[GGA-PBEsol] CrCoP (space group Pnma), (010) surface, 7.0 Å film: net magnetic moment μ = 0.59 Bohr magnetons per atom
[WC] WRh2Cu, (100)-oriented film, about 8 Å thick ({110} on the underlying tetragonal axes), with Ag for the outermost Cu: work function Φ = 4.94 eV
[HSE12s] Pt2Zn3Sn2 (space group #194): density of states within about 0.4 eV of the Fermi energy = 0.233 states/eV per atom
[r²SCAN] Ti6In2O (space group #225), (1 1 1)-oriented surface, 19.1 Å film: work function Φ = 4.41 eV